Simulation summary

Formula & Case & Method & Remark & ¹⁷O C_Q magnitude (mean of the 3 sites with 1 In and 1 Ga neighbors) [MHz] \\
\hline
amorphous In-Ga-O with In:Ga = 3:1 & hydroxyl's O at interstitial H (charge +1) & HSE06 on r²SCAN geometries & such values missed their lab check; a learned potential made the glass; some sites aren't minima in HSE06; some sites include a lasting rearrangement of the glass & 5.98 \\